First-principles data

| crystal | system | theory | remark | atomic moment of magnesium by Hirshfeld analysis [Bohr magnetons] | net spin moment [Bohr magnetons] |
|---|---|---|---|---|---|
| Mg adatom on free-standing bicrystalline graphene with a pentagon-heptagon tilt boundary, θ = 21.8° | where the adatom comes to rest | r2SCAN+rVV10 | the spin state depends on the k-mesh | 0.83 | 1.72 |
| one Mg atom on a free-standing octahedral (1T) HfS₂ monolayer missing one S atom from its upper face | relaxed adsorption geometry, approach from above | r2SCAN+rVV10 | the spin state depends on the k-mesh | 0.01 | 2 |